Tl10Hg3Cl16 in I4/m, tetragonal by r2SCAN+rVV10 -> electron effective mass in the ab plane 1.8 m₀, electron effective mass along the c axis 0.75 m₀
C3H6AuIN2S in P21/c, monoclinic by r2SCAN+rVV10 -> effective mass of electrons at an angle of 19° to [101] 2.0 m₀, effective electron mass in the b direction 2.5 m₀, effective mass of electrons at an angle of 4° to [10−1] 6.7 m₀
CaAcMo2O8 in I-4, tetragonal by r2SCAN+U -> electron effective mass in the ab plane 2.0 m₀, electron effective mass along the c axis 4.5 m₀
ThHTeBr in R3m by r2SCAN+rVV10 -> electron effective mass in the ab plane 1.1 m₀, electron effective mass along the c axis 13 m₀
B2SeS2 in I41md, tetragonal by r2SCAN meta-GGA -> electron effective mass in the ab plane 0.59 m₀, electron effective mass along the c axis 0.46 m₀
Rb3HfS3 in C2/m, monoclinic by r2SCAN+rVV10 -> effective mass of electrons at an angle of 18° to [10−1] 0.91 m₀, effective electron mass in the b direction 0.95 m₀, effective mass of electrons at an angle of 10° to [101] 1.8 m₀
Rb3PbMg2F9 in P-3m1, trigonal by r2SCAN meta-GGA -> electron effective mass in the ab plane 2.9 m₀, electron effective mass along the c axis 7.8 m₀
CsRbCdSn in P21/m, monoclinic by r2SCAN meta-GGA -> effective electron mass in the b direction 0.44 m₀, effective mass of electrons at an angle of 8° to [10−1] 0.62 m₀, effective mass of electrons at an angle of 3° to [101] 1.1 m₀
C6H10Br4FeN2 in P21/m, monoclinic by r2SCAN+rVV10 -> effective electron mass in the b direction 4.0 m₀, electron effective mass along the a axis 14 m₀
(CH6N3)(BF4) in R3m, rhombohedral by r2SCAN+rVV10 -> electron effective mass in the ab plane 1.9 m₀, electron effective mass along the c axis 9.9 m₀
Na3AgZr2Se6 in C2/m, monoclinic by r2SCAN meta-GGA -> effective electron mass in the b direction 0.68 m₀, effective mass of electrons at an angle of 17° to [101] 0.74 m₀, effective mass of electrons at an angle of 15° to [10−1] 1.7 m₀
NaPdUS3 in Cmcm, orthorhombic by r2SCAN meta-GGA -> electron effective mass along the a axis 3.0 m₀, effective electron mass in the b direction 8.3 m₀, electron effective mass along the c axis 9.8 m₀
GaAl2Te3 in C2/m by r2SCAN+rVV10 -> electron effective mass me* at 15° from the (001) normal 0.26 m₀, electron mass 15° off the a-axis 0.49 m₀, effective electron mass in the b direction 0.80 m₀
C36H22F10 in P-1 by r2SCAN+rVV10 -> electron mass 16° off the a-axis 1.3 m₀, effective mass of electrons at an angle of 9° to [10−1] 4.3 m₀, electron effective mass at 8° from the normal to the ac plane 8.1 m₀
Li3ZrV2S6 in C2/m by r2SCAN meta-GGA -> effective electron mass in the b direction 14 m₀, electron mass 8° off the a-axis 26 m₀
Ba4PdBi2Sb2 in C2/m, monoclinic by r2SCAN+rVV10 -> effective mass of electrons at an angle of 8° to [101] 0.47 m₀, effective electron mass in the b direction 1.1 m₀, effective mass of electrons at an angle of 17° to [10−1] 1.3 m₀